Formula	Case	Method	Remark	-3/-4 CTL referenced to the 4H-SiC VBM [eV]	-3/-4 defect level measured down from the conduction-band bottom of 4H-SiC [eV]	Trap energy ET − EV for the -3/-4 transition, with respect to the a-SiO2 valence band [eV]	Ec − E(-3/-4), amorphous SiO2 [eV]
a Si vacancy near the interface of SiO2 on 4H-SiC(11-20)	5.3 Å into the 4H-SiC from interface 2, at a site bonded to 4 C	DFT-HSE06	one site in one model; one charge is only metastable; this method missed its lab check	3.31	-0.18	5.44	2.03